Relaxed structures from a DFT study of the reaction SiHI3* → SiHI2* + I* on Ni-terminated δ-Ni2Si(100) (axes b < a < c) precovered with 2.9 PF3 per nm²

They can include metastable forms and reference structures, such as a clean host or a free molecule. Learned potentials proposed many of the starting structures, and made any amorphous part.

A slab (F9Ni48P3Si24), relaxed in rev-vdW-DF2 with the first 32 atoms held:
84
Lattice="10.2355 0 0 -0.551 10.2207 0 0 0 25" pbc="T T F"
Ni 0.311 1.679 6
Ni 7.85 4.234 6
Ni 5.154 6.789 6
Ni 2.457 9.344 6
Ni 4.737 0.949 6.646
Ni 2.041 3.504 6.646
Ni 9.58 6.059 6.646
Ni 6.883 8.614 6.646
Si 9.008 0.055 6.872
Si 6.311 2.61 6.872
Si 3.615 5.165 6.872
Si 0.918 7.72 6.872
Si 2.542 1.332 7.232
Si -0.155 3.887 7.232
Si 7.384 6.443 7.232
Si 4.687 8.998 7.232
Ni 8.507 2.226 7.459
Ni 5.81 4.782 7.459
Ni 3.114 7.337 7.459
Ni 0.417 9.892 7.459
Ni 6.777 0.401 8.104
Ni 4.081 2.956 8.104
Ni 1.384 5.511 8.104
Ni 8.923 8.067 8.104
Ni 0.762 2.154 8.508
Ni 8.3 4.709 8.508
Ni 5.604 7.264 8.508
Ni 2.907 9.819 8.508
Ni 9.268 0.329 9.154
Ni 6.571 2.884 9.154
Ni 3.874 5.439 9.154
Ni 1.178 7.994 9.154
Si 5.008 1.226 9.314
Si 2.297 3.791 9.317
Si 9.841 6.331 9.339
Si 7.147 8.885 9.323
Si 6.047 5.034 9.719
Si 8.714 2.465 9.807
Si 3.341 7.568 9.795
Si 0.656 10.14 9.785
Ni 2.807 1.612 9.891
Ni 0.065 4.125 9.921
Ni 7.622 6.686 9.911
Ni 4.917 9.233 9.909
Ni 1.777 5.965 10.536
Ni 9.355 8.496 10.528
Ni 7.189 0.805 10.571
Ni 4.583 3.497 10.711
Ni 0.343 1.713 11.051
Ni 7.744 4.255 11.089
Ni 5.182 6.715 11.066
Ni 2.502 9.387 11.052
Ni 4.741 0.937 11.527
Ni 2.023 3.482 11.528
Ni 6.828 8.56 11.536
Ni 9.544 5.995 11.565
Si 2.514 1.292 12.158
Ni 8.474 2.192 12.228
Si 3.546 5.088 12.22
Si 7.361 6.397 12.209
Ni 3.08 7.307 12.221
Si 4.667 8.978 12.233
Ni 0.385 9.845 12.227
Si 8.382 10.188 12.165
Si 6.229 2.554 12.27
Si -0.182 3.849 12.25
Si 0.836 7.623 12.277
Ni 5.781 4.791 12.71
Ni 1.348 5.449 12.889
Ni 8.869 8.012 12.857
Ni 6.754 0.357 12.966
Ni 3.974 2.846 13.032
P 5.879 5.345 14.721
P 7.005 0.2 15.022
P 3.504 2.401 15.015
F 6.241 6.833 15.129
F 2.971 0.948 15.346
F 4.593 5.24 15.636
F 7.578 9.443 15.557
F 2.346 3.213 15.717
F 6.902 4.602 15.659
F 7.419 1.472 15.856
F 5.276 9.917 15.943
F 4.579 2.481 16.17
